1. Ag4Cd3Sn (Pmma): r²SCAN volume 19.4 Å³/atom
2. monoclinic AlGa3N4(010) [wurtzite (11-20)]/zinc-blende BeTe(110): r²SCAN+rVV10 work of separation 0.999 J/m², shortest distance across 1.57 Å, interface dipole -0.000359 eV
3. cubic TiN(100)/cubic TiPtGe(100): r²SCAN+rVV10 (remark: this method failed a lab check: work of separation) work of separation 1.73 J/m²
4. orthorhombic PtGe(001)/orthorhombic Ir2Si(001): r²SCAN+rVV10 work of separation 3.04 J/m², shortest distance across 2.44 Å, contact potential -0.332 eV
5. cubic TiN(100)/rhombohedral BaSnF6(11-20): r²SCAN+rVV10 (remark: this method failed a lab check: work of separation) work of separation 1.20 J/m²
6. monolayer PtSe2 supported on Re(0001): r²SCAN+rVV10 with HSE06 band edges (remark: this method failed a lab check: a barrier's change between two contacts, against spectra) electron barrier 1.02 eV, hole barrier 0.718 eV
7. cubic RuS2(100)/kesterite Cu2ZnSnS4(100): r²SCAN+rVV10 work of separation 0.978 J/m², shortest distance across 2.28 Å, interface dipole -0.230 eV
8. cubic TiRu(110)/orthorhombic CaTiO3(001), fit 2: r²SCAN+rVV10 (remark: this method failed a lab check: work of separation) work of separation 2.43 J/m²
9. Fm-3m GeTe(111) on I41/a CaZnF4(112): r²SCAN+rVV10 with HSE06 band edges valence offset (film less substrate) 5.61 eV, conduction offset (film less substrate) -1.93 eV
10. 2D heterostructure Bi2Te2S/BiTeBr: r²SCAN+rVV10 binding energy 11.1 meV/Å², spacing 3.54 Å, interface dipole -0.0233 eV
11. TeZr3 (I-4), partner: Mg(0001), face: (1 1 0): GGA-PBEsol work of adhesion to Mg(0001) by PBEsol 1.69 J/m², wetting ratio with Mg(0001) by PBEsol 1.34, energy of the interface with Mg(0001) by PBEsol 0.36 J/m²
12. In0.125Al0.375Ga0.5P–GaAs0.375P0.625 heterointerface, pseudomorphic on GaP(001): HSE06 + spin-orbit coupling electron barrier from the first layer into the second 0.241 eV, hole barrier from the first layer into the second -0.434 eV, theoretical first layer's gap 2.08 eV, theoretical second layer's gap 1.89 eV
13. BeTe (F-43m), start: r²SCAN: GW (G0W0@r²SCAN) theoretical band gap 3.26 eV [observed: band gap = 2.8 eV (zinc blende, 300 K, indirect, optical reflection)]
14. (10-11) BaPb6Sr surface (R-3m): r²SCAN work function 2.83 eV
15. fcc Au(111)/rhombohedral CaPtF6(01-12): r²SCAN+rVV10 (remark: this method failed a lab check: work of separation) work of separation 0.368 J/m²
16. cubic SrO(100)/tetragonal Cu2ZnGeS4(001): r²SCAN+rVV10 with HSE06 band edges valence offset (film less substrate) -1.43 eV, conduction offset (film less substrate) 1.68 eV
17. cubic YIr2(100)/rock-salt CdO(100): r²SCAN+rVV10 shortest distance across 2.19 Å, interface dipole -0.854 eV
18. Al5Cu2Dy (Immm): r²SCAN (remark: the crystal is unstable) energy given off on taking up solid Mg 0.40 eV per Mg atom
19. cubic Mo3Ge(100)/orthorhombic Sb2S3(100): r²SCAN+rVV10 (remark: this method failed a lab check: work of separation) work of separation 2.15 J/m²
20. R-3m NaErS2(10-14) on I-42d CuInSe2(110): r²SCAN+rVV10 with HSE06 band edges (remark: 4f levels left out) valence offset (film less substrate) -1.39 eV, conduction offset (film less substrate) 1.01 eV
21. hexagonal MoS2(0001)/orthorhombic MgGeN2(010): r²SCAN+rVV10 with HSE06 band edges valence offset (film less substrate) 0.955 eV, conduction offset (film less substrate) -1.76 eV
22. face-centered cubic Ag(110)/trigonal SiO2(01-11): r²SCAN+rVV10 (remark: this method failed a lab check: work of separation) work of separation 0.529 J/m²
23. cubic Na2S(111)/hexagonal Sr3GaN3(0001): r²SCAN+rVV10 work of separation 0.839 J/m², shortest distance across 2.38 Å, interface dipole -1.15 eV
24. trigonal SrMg2Sb2(0001)/hexagonal MoSe2(0001), fit 2: r²SCAN+rVV10 work of separation 0.434 J/m², shortest distance across 2.84 Å, interface dipole -0.719 eV
25. Sr0.5Ca0.5TiO3–KTa0.25Sb0.75O3 heterointerface, pseudomorphic on KTa0.5Sb0.5O3(001): a dielectric-dependent hybrid + spin-orbit coupling (remark: this method failed a lab check: barrier for electrons) electron barrier from the first layer into the second -1.34 eV
26. CuMo on amorphous ZrO2: r²SCAN (remark: a learned potential made the glass) work function of the parted electrode 4.11 eV, unrelaxed work of separation 1.75 J/m²
27. P-3m1 CaZn2As2(0001) on R-3c Al2O3(01-12), fit 2: r²SCAN+rVV10 with HSE06 band edges valence offset (film less substrate) 4.10 eV, conduction offset (film less substrate) -2.88 eV
28. hexagonal TaB2(10-12)/sodalite-type Ca4Al6O13(100): r²SCAN+rVV10 (remark: this method failed a lab check: work of separation) work of separation 1.56 J/m²
29. orthorhombic CaTiO3(100)/monoclinic Sr2B2O5(001): r²SCAN+rVV10 with HSE06 band edges valence offset (film less substrate) 0.429 eV, conduction offset (film less substrate) -1.81 eV
30. a-Mg0.9Zr0.1O1.1–GaN interface: dielectric-dependent PBE0 (remark: a learned potential made the glass) theoretical insulator gap 5.73 eV
31. hexagonal Ta2GaC(0001)/orthorhombic CaTiO3(100): r²SCAN+rVV10 shortest distance across 1.97 Å, interface dipole 1.28 eV
32. orthorhombic Cs2S3(110)/hexagonal CdS(10-10): r²SCAN+rVV10 work of separation 0.460 J/m², shortest distance across 2.57 Å, interface dipole -1.83 eV